Li₆NiB₄O₁₀ (space group P1̄) / PBE+U / formation energy -2.55 eV per atom